DFT results

ZrMo2WTe8 (space group Pm) | optB88-vdW (remark: doubtful: it includes the strain energy of another functional's geometry) | E_mix (ref. ZrMo₃Te₈ and ZrW₃Te₈, both Pm) -1.787 meV/atom